DFT results

Task: estimate the B2GP-PLYP-D3(BJ)//ωB97X-D3(BJ) result for the dissociative attachment process e + SiH2Br → H⁻ + SiHBr in the gas phase (remark: not checked against measurements).
Answer: E_th (thermochemical, 0 K) 1.99 eV

Q: What does RPBE//rev-vdW-DF2 give for the reaction TiBr4(g) + 3/2 SiH3Cl(g) → TiSi(s) + 1/2 SiHCl3(g) + 4 HBr(g) (remark: this method missed its lab check, putting depositions too far uphill)?
A: The ΔE_elec of reaction is 3.22 eV, the reaction free energy ΔG(T = 200 °C, p_i = 1 bar for each gas) is 2.03 eV, the reaction free energy ΔG(T = 300 °C, p_i = 1 bar for each gas) is 1.80 eV and the reaction free energy ΔG(T = 400 °C, p_i = 1 bar for each gas) is 1.57 eV.

Task: estimate the DFT-LDA result for tetragonal ZrO2 (P42/nmc) (-3% biaxial strain relative to the polar phase's (101) plane, lowest-energy orientation for this phase) (remark: not checked against measurements).
Answer: mean optical dielectric constant 5.60

Task: estimate the harmonic transition-state theory on optB88-vdW//rev-vdW-DF2 result for the surface step AlH3(N(CH3)3)* → AlH2(N(CH3)3)* + H* on the Cu(111) surface (remark: the same calculation in rev-vdW-DF2 missed its lab check on barriers; it probably has a faster way to split).
Answer: log10 k_fwd (s⁻¹) at 200 °C 12.3, log10 k_fwd (s⁻¹) at 300 °C 12.5, log10 k_fwd (s⁻¹) at 400 °C 12.6, log10 of the reverse rate constant in s⁻¹ at 300 °C, per site at unit coverages 11.6 and log10 of the reactive uptake coefficient per gas-surface collision at T = 300 °C 0.0